| Crystal | System | Functional | Average two-dimensional elastic modulus E<sub>2D</sub> [N/m] |
|---|---|---|---|
| WS2 | sheet | r2SCAN | 148.3 |